Computed values

Formula  Symmetry  System  Method  Remark  Result
O/Al(110) at a coverage of 8.9 atoms/nm²  -  recoil ejection of Al from the surface, kick along the outward normal to the Al atom, which has 2 Al-Al and 4 Al-O bonds to the surface and lies 0.49 Å below the highest atom, 0.90 nm² cell at 0 K  PBEsol on r2SCAN geometries  the same calculation in r2SCAN missed its lab check on differences between elements' cohesive energies  unrelaxed removal energy of neutral Al (all atoms fixed) 12.85 eV
Al–O bond cleavage in Al(OH)2(H2O)-OAl(OH)2(H2O) (a cluster model of Al2O3) by H2SO4 in aqueous solution  -  3 further explicit waters, etchant at 1 mol/L, its parts already together, a path on which the metal first binds the new group  PBE0-D3(BJ)/SMD//B3LYP-D4  this method missed its lab check; includes the metal's uptake of water; the metal may hold too few waters; forms with a further bridge, which can be much lower, were left out  Gibbs free energy of the reactant complex relative to the separated reactants at 25 °C -80.2 kJ/mol; first transition-state free energy with respect to infinitely separated reactants (aluminum–oxygen bond formation and hydrogen transfer, 25 °C) -48.7 kJ/mol; ΔG of the product complex vs. separated reactants (25 °C) -82.3 kJ/mol
chlorinated α-Al2O3(0001) with 5.1 terminal Cl and 5.1 bridging OH per nm²  -  reaction O-H* + SiCl4 → O-SiCl3* + HCl (first ligand exchange), 1.37 nm² cell  transition-state theory on HSE06-D3(BJ)//r2SCAN+rVV10  r2SCAN+rVV10 missed its lab check on barriers  log10(k/s⁻¹) from the adsorbed state at 300 °C -15.3; log10(k/s⁻¹) from the adsorbed state at 400 °C -11.4
HfAl3  I4/mmm  freestanding 0.7 nm (112) film, D022 structure, 3 atomic layers, 300 K, current along [1-10]  RPBE on rescaled r2SCAN geometries  not checked against measurements  ballistic conductance per unit width for a Fermi level shift of -0.2 eV 4.57 G₀/nm; ballistic conductance per unit width for a Fermi level shift of -0.1 eV 4.72 G₀/nm; ballistic conductance per unit width for a Fermi level shift of +0.1 eV 4.16 G₀/nm; ballistic conductance per unit width for a Fermi level shift of +0.2 eV 3.68 G₀/nm
Ge4Se3S  P-1  Zn on Ge's site, an ordered alloy, on the 2i site with 1 S + 2 Se neighbours at a mean 2.53 Å  r2SCAN+rVV10 with HSE06 band edges  -  ZPL energy for hole capture by the -2 charge state 0.77 eV
aqueous acid attack by H3O⁺ on cluster-modeled SiO2 (Si(OH)F2-OSiH3) with hydrolytic Si-O bond rupture  -  2 further explicit waters, etchant at 1 mol/L, associative path  DLPNO-CCSD(T)/CBS//B3LYP-D4 plus ωB97M-V/SMD solvation  this method missed its lab check; the change with temperature is unreliable; probably too high, as the hydronium must stay beside the bond  log10 of the per-bond transition state theory rate in s⁻¹ at 80 °C in 1 M etchant -1.1; log10 of the per-bond transition state theory rate in s⁻¹ at 160 °C in 1 M etchant -0.3
wurtzite-type GaN with calcium substituted on 16.7% and zirconium on 16.7% of the cation sites  -  (0001) film at 0% biaxial strain, one quasi-random Ga32Ca8Zr8N48 cell  r2SCAN+rVV10  -  density 5.302 g/cm^3; ω_eff,⊥ of the polar phonons (⊥ c) 490 1/cm; effective frequency of polar phonons polarised along c 420 1/cm
CHCCH* fragmentation step giving CHC* + CH* on an Ir(100) slab  -  -  harmonic transition-state theory on r2SCAN+rVV10//rev-vdW-DF2  the same calculation in rev-vdW-DF2 missed its lab check on barriers  log10 of the forward rate constant in s⁻¹ at 200 °C 2.8; log10 of the forward rate constant in s⁻¹ at 300 °C 4.5; log10 of the forward rate constant in s⁻¹ at 400 °C 5.8; log₁₀(k_−1/s⁻¹), reverse step, per site with θ = 1 for each reacting adsorbate, T = 300 °C -4.0
amorphous InGaZnO4 with 6.9 OH per nm²  -  band of the bend of OH bonded to Ga (mixed with the bend of OH bonded to two Zn; one mode per cell) at the reacting site before the step O-H* + O-SiH3* → (O)2SiH2* + H2 (earlier: SiH3(NiPr2) binds at O-H and loses NiPr2 as HNiPr2), 1.2 nm² cell  r2SCAN+rVV10  such values missed their lab check in r2SCAN+rVV10; one small patch, and a learned potential made the glass  harmonic normal-mode frequency 815 1/cm
dissociation of adsorbed ScCl3 into adsorbed ScCl2 and Cl on CH3-precovered Al/Sc-terminated Al3Sc(111) (8.6 CH3/nm²)  -  1.16 nm² cell  harmonic transition-state theory on r2SCAN+rVV10//rev-vdW-DF2  the same calculation in rev-vdW-DF2 missed its lab check on clean surfaces' barriers; the layer rearranges into a higher form than its reference, and a lower one may exist; only an estimate, as no saddle converged; may be too fast, as any rise to the separated fragments isn't counted  log10 of the forward rate constant in s⁻¹ at 200 °C -5.4; log10 of the forward rate constant in s⁻¹ at 300 °C -2.4; log10 of the forward rate constant in s⁻¹ at 400 °C -0.3
CH2OH adsorbed on Ru(0001) precovered with 5.9 O per nm²  -  1.02 nm² cell  rev-vdW-DF2  this method missed its lab check on clean surfaces  ΔE_form with CH4, H2O and H2 gases as the energy reference 0.95 eV; adsorption energy difference from the bare surface (positive if weaker) 0.17 eV
initially bare β-Si3N4(10-10), after adsorbing 3.0 H per nm²  -  reaction H(g) → H(surface), 1.32 nm² cell  HSE06//r2SCAN+rVV10  not checked against measurements; a rebuilt layer, which a real surface needn't reach  average reaction energy from zero to this coverage -3.97 eV